{"compound": "interstitial O near the interface of amorphous SiO2 on amorphous InGaZnO4", "system": "1.1 Å into the amorphous InGaZnO4 from interface 2, bonded to 3 In at charge +2, bonded to 1 Ga + 2 Zn at charge -2", "method": "HSE06 hybrid DFT", "remark": "one site in one model; the defect moves or rebonds away from this site", "net magnetic moment (spin only) in charge state 0 [μ_B]": 0.00, "minimum bond length at the O atom (O–In bond), charge state 0 [Å]": 2.097, "IAO charge on the oxygen atom (q = 0) [e]": -0.86}
{"compound": "near-interface O vacancy in the nitrided SiO2/4H-SiC system on the polar (0001) and (000-1) faces", "system": "depth 5.4 Å in a-SiO2 from interface 2, C-face 4H-SiC(000-1)/nitrided SiO2, site bound to 2 Si", "method": "HSE06 hybrid DFT", "remark": "one site in one model", "net magnetic moment (spin only) in charge state 0 [μ_B]": 0.00, "shortest Si···Si separation across the vacancy, charge state 0 [Å]": 2.56}